Computed values

P42/mnm IrO2(110) on Amm2 BaTiO3(100) / r²SCAN+rVV10 (remark: this method failed a lab check: work of separation) / interface separation energy: 2.17 J/m²
I-42d AgAlSe2(101) on P63/mmc MoTe2(0001) / r²SCAN+rVV10 / interface separation energy: 0.267 J/m² / closest atomic contact across the interface: 3.02 Å / interface dipole (ID): 0.339 eV